When a PtSi/InGaAs2(110) stack is calculated with r²SCAN, the interface energy is 0.76 J/m².
When Ni2Ga3 on GaN(000-1) is calculated with r²SCAN, the interface energy is 1.58 J/m².
When a ScPd3/InGaP2(001) stack is calculated with r²SCAN, the interface energy is 0.02 J/m².
When a Ta2Co/ZnSe(001) stack is calculated with r²SCAN, the interface energy is 0.89 J/m².